[r2SCAN+U] Sr3CoO5 in I4/mcm, tetragonal: formation energy per atom = -2.43 eV atom⁻¹
[r2SCAN+rVV10] SnSi3S8 in P-4: formation energy per atom = -0.67 eV atom⁻¹
[PBE] NaMnFeH7 in Imm2: formation energy per atom = 0.11 eV atom⁻¹
[r2SCAN] bismuth trifluoride in P-3m1, trigonal: formation energy per atom = -2.55 eV atom⁻¹; vs measured: BiF3 (cubic, Fm-3m): formation enthalpy -910.4 kJ/mol (298 K)
[r2SCAN+rVV10] Cs2KYF6 in Fm-3m, cubic: formation energy per atom = -3.65 eV atom⁻¹
[HSE06] boron arsenate in C222_1, orthorhombic: formation energy per atom = -1.74 eV atom⁻¹
[r2SCAN+rVV10] ScVO3 in Pnma: formation energy per atom = -3.28 eV atom⁻¹
[r2SCAN] Co2Ni in Pnma, orthorhombic: formation energy per atom = -0.01 eV atom⁻¹
[r2SCAN] Gd3GaBr3 in Pm-3m: formation energy per atom = -1.45 eV atom⁻¹
[r2SCAN] Gd2Ir11B4 in C2/m, monoclinic: formation energy per atom = -0.35 eV atom⁻¹
[r2SCAN] RuSeS in Pca2_1, orthorhombic: formation energy per atom = -0.59 eV atom⁻¹
[r2SCAN] ZrTiC2 in Fd-3m, cubic: formation energy per atom = -0.93 eV atom⁻¹
[PBEsol] Ti2Nb2Cu3 in P6/mmm, hexagonal: formation energy per atom = -0.03 eV atom⁻¹
[r2SCAN+rVV10] calcium bromide in C2/m, monoclinic: formation energy per atom = -2.27 eV atom⁻¹; vs measured: CaBr2 (Pnnm): formation enthalpy -2.359 eV/atom
[PBE] LaPt2AlSi in I4mm, tetragonal: formation energy per atom = -1.02 eV atom⁻¹
[r2SCAN] CrFeP2 in Pmn2_1, orthorhombic: formation energy per atom = -0.46 eV atom⁻¹
[r2SCAN+D4] LiOH·H2O in C2/m, monoclinic: formation energy per atom = -1.38 eV atom⁻¹; vs measured: formation enthalpy -188.77 kcal/mol for LiOH(H2O) (single crystal, 298 K)
[r2SCAN] Li4SbF7 in F-43m, cubic: formation energy per atom = -2.86 eV atom⁻¹
[r2SCAN] TlSr4BiCu2O10 in I4/mmm, tetragonal: formation energy per atom = -1.86 eV atom⁻¹
[r2SCAN+U] AgMnCrO4 in Imma, orthorhombic: formation energy per atom = -1.66 eV atom⁻¹
[r2SCAN] La2Cu3Si in P6/mmm, hexagonal: formation energy per atom = -0.38 eV atom⁻¹
[r2SCAN] BaHCl in P4/nmm: formation energy per atom = -1.86 eV atom⁻¹
[r2SCAN] BaCuFeF7 in Cc, monoclinic: formation energy per atom = -2.88 eV atom⁻¹
[PBE] CuZnBeSe3 in C222_1, orthorhombic: formation energy per atom = -0.49 eV atom⁻¹
[r2SCAN] CoMn2Cr2O8 in Imm2: formation energy per atom = -2.04 eV atom⁻¹
[r2SCAN] LiPbIrF6 in P312, trigonal: formation energy per atom = -2.26 eV atom⁻¹
[r2SCAN+rVV10] Au2BrCl in Cmm2, orthorhombic: formation energy per atom = -0.20 eV atom⁻¹
[r2SCAN+rVV10] EuSiF6 in R-3m, rhombohedral: formation energy per atom = -3.80 eV atom⁻¹
[r2SCAN+U] Mn2O(PO4) in C2/c, monoclinic: formation energy per atom = -2.30 eV atom⁻¹
[r2SCAN+rVV10] Ni2In-type barium hydride: formation energy per atom = -0.65 eV atom⁻¹; vs measured: BaH2 (Pnma): formation enthalpy -40.9 kcal/mol, or -0.591 eV/atom (298 K)
[PBE] lithium triborate in P2_1, monoclinic: formation energy per atom = -2.24 eV atom⁻¹; vs measured: LiB3O5 (orthorhombic, Pna21): formation enthalpy -2335.9 kJ/mol (298 K)
[r2SCAN] BaGeO2 in Cc, monoclinic: formation energy per atom = -2.14 eV atom⁻¹